{"formula": "rutile germanium oxide", "sg": "P42/mnm", "case": "substitutional Ca on the Ge site (Ca_Ge)", "xc": "DFT-r2SCAN", "Bader charge of the Ca atom (defect charge -2) [e]": 1.55}